With r2SCAN+rVV10, we obtain for CsK2Ag3C6 in C2/m (remark: doubtful: it includes the strain energy of another functional's geometry) a ΔH_mix relative to CsAgC2 (P4/mmm) and KAgC2 (P4/mmm) of 16.57 meV/atom.